Simulation summary

crystal; symmetry; theory; atomic volume [Å^3/atom]
CuFCl; No. 216; PBE+U; 15